DFT results

* Na-doped ZnSe (F-43m, 3.4×10²⁰ cm⁻³, 1.56% of Zn sites substituted), neutral dopants in a periodic supercell, undoped r2SCAN lattice parameters, without SOC: TASK on r2SCAN geometries (remark: not checked against measurements) Fermi level position below the VBM in a rigid-band model of the undoped host with the same number of holes 0.092 eV, rigid-band DOS at E_F of the host at the same p-type carrier concentration 5.7e+21 per eV per cm³
* AlP:C (F-43m, [C] = 1.5×10²¹ cm⁻³, 6.25% of the P sublattice), neutral dopants in a periodic supercell, undoped r2SCAN lattice parameters, without SOC: r²SCAN (remark: not checked against measurements) penetration of the Fermi level into the valence band of the impurity-free host with as many holes in a uniform negative background 0.206 eV
* N-doped ZnTe (F-43m, 5.6×10²⁰ cm⁻³, 3.12% of Te sites substituted), periodic impurity array (q = 0), undoped r2SCAN+rVV10 latt. params., w/o SOC: LAK on r2SCAN geometries (remark: not checked against measurements) E_VBM − E_F 0.139 eV, conduction band minimum relative to the Fermi level 1.765 eV
* Ge (Fd-3m) with V on 1.56% of the Ge sites (6.8×10²⁰ cm⁻³), periodic array of neutral dopants, at the undoped r2SCAN lattice, no spin-orbit coupling, conduction band edge taken at L: TASK on r2SCAN geometries (remark: not checked against measurements) penetration of the Fermi level into the valence band of the impurity-free host with as many holes in a uniform negative background 0.360 eV
* Zn-doped AlSb (F-43m, 5.4×10²⁰ cm⁻³, 3.12% of Al sites substituted), periodic impurity array (q = 0), undoped r2SCAN+rVV10 latt. params., w/o SOC: LAK on r2SCAN geometries (remark: not checked against measurements) penetration of the Fermi level into the valence band of the impurity-free host with as many holes in a uniform negative background 0.180 eV
* Sb-substituted 2H-WSe2 (P63/mmc, 1% of Se replaced, N_Sb = 3.2×10²⁰ cm⁻³), ordered uncharged dopants in a bulk layered crystal, r2SCAN+rVV10-optimized lattice of the undoped material, spin-orbit effects ignored: LAK on r2SCAN+rVV10 geometries (remark: not checked against measurements) Fermi level position below the VBM in a rigid-band model of the undoped host with the same number of holes 0.207 eV, rigid-band DOS at E_F of the host at the same p-type carrier concentration 2.4e+21 per eV per cm³
* Li-doped CdTe (F-43m, 2.3×10²⁰ cm⁻³, 1.56% of Cd sites substituted), periodic impurity array (q = 0), undoped r2SCAN+rVV10 latt. params., w/o SOC: TASK on r2SCAN geometries (remark: not checked against measurements) penetration of the Fermi level into the valence band of the impurity-free host with as many holes in a uniform negative background 0.081 eV
* phosphorus-doped γ-InSe, R3m, with P substituting for 3.12% of the Se atoms (5.3×10²⁰ /cm³), bulk, supercell with neutral dopants, site next to 3 In in the lower (−z) half-layer, fixed undoped r2SCAN+rVV10 lattice, Wyckoff site symmetry 3m, spin-orbit coupling omitted: HSE06 on r2SCAN+rVV10 geometries (remark: not checked against measurements; another form is close in energy, and other methods may prefer it) E_VBM − E_F 0.292 eV, conduction band minimum relative to the Fermi level 1.273 eV